- the aqueous cleavage of the Si-N bond of SiH(NH2)2-NHSiH3 (a cluster model of hydrogen-rich nitride or polysilazane) by F⁻, 3 further explicit waters, etchant at 1 mol/L, associative path: PBE0-D3(BJ)/SMD//B3LYP-D4 (remark: this method missed its lab check) relative Gibbs energy of the post-reaction complex (25 °C, separated reactants as zero) 3.8 kJ mol⁻¹